Calculated properties

With SevenNet-l3i5 (machine-learned potential), we obtain for ordered Cs0.5K1.5TeCl4I2 [P-4m2] an E_form of -1.2 eV/atom.